Simulation summary

With r²SCAN, we obtain for Na on Cd's site next to a vacancy of Te in zinc-blende CdTe (space group F-43m) (charge -1) (remark: such values missed their lab check, which had only other elements) a Cd 3d core-electron binding energy shift ΔCEBE referenced to defect-free bulk (initial-state model, mean of 2 atoms at a distance of 2.7 Å from the defect centre) of -0.31 eV, an initial-state Te 3d BE shift vs. pristine bulk (one atom at 3.7 Å from the defect center, lower-valued of 2 distinct environments there) of -0.71 eV, an initial-state Te 3d core-level binding energy shift relative to the pristine crystal, averaged over 2 atoms at 3.7 Å from the defect center (higher value of 2 inequivalent site types at that distance) of -0.64 eV, an initial-state shift in Cd 3d core-electron binding energy (ΔCEBE) from its perfect-crystal value, for a single atom 4.0 Å from the defect center of 0.25 eV, a Te 3d core-electron binding energy shift ΔCEBE referenced to defect-free bulk (initial-state model, mean of 2 atoms at a distance of 4.4 Å from the defect centre) of -0.26 eV and a Te 3d core-electron binding energy shift ΔCEBE referenced to defect-free bulk (initial-state model, mean of 2 atoms at a distance of 4.6 Å from the defect centre) of -0.39 eV.